Au₅Sn in R32; PBEsol + SOC; unscreened plasma frequency 6.0 eV; square root of the mean-square Fermi velocity 0.89 ×10⁶ m/s; N(EF) for both spins 0.31 per eV per atom; electron-phonon coupling parameter λep 0.47; transport electron-phonon coupling constant 0.50; energy below which phonons contribute 50% of the transport coupling constant λtr 6.2 meV